Calculated properties

Q: What does r²SCAN on r²SCAN+rVV10 geometries give for a surface Hf atom (bonded to 6 O, and to N of the adsorbate; 1.8 Å below the adsorbate-free surface's top heavy atom; one of 2 alike) beside the adsorbed product of the step O-Hf(C5H5)(NMe2)2* + O3 → O-Hf(C5H5)(NMe2)(NMeCH2-OOOH)* (earlier: HfCp(NMe2)3 binds at O-H and loses NMe2 as HNMe2) on hydroxylated m-HfO2(-111) with terminal and bridging OH coverages of 2.3 and 2.3 nm⁻² (at a coverage of 0.76/nm²) (remark: the product may have lower forms)?
A: The ground-state q_Bader(Hf) is 2.64 e, the final-state partial charge on Hf from Bader analysis, including the charge of the core hole is 2.76 e and the spread of initial-state Hf 4f7/2 binding-energy shifts over like sites (maximum minus minimum) is 0.07 eV.